Simulation summary

Hf_Si near the o-phase Hf0.5Zr0.5O2(100)/amorphous SiO2 heterointerface, 4-coordinated site (all O) in amorphous SiO2, 1.2 Å away from interface 2 | TASK (remark: one site in one model; shallow levels aren't counted; its rebonding leaves an atom further out short of a bond) | thermodynamically stable charge state at EF = E_VBM of orthorhombic Hf0.5Zr0.5O2: 2 e | lowest-formation-energy charge state at the CBM of orthorhombic Hf0.5Zr0.5O2: 0.00 e